DFT results

Rb4SSe (P4/mmm) was studied in r2SCAN, where its mass density equals 3.035 g/cc, its average nearest-neighbor distance equals 3.406 Å, its lattice parameter a equals 5.592 Å, its unit cell dimension c equals 7.924 Å and its average Rb-site bond length (10 nearest neighbors) equals 3.745 Å.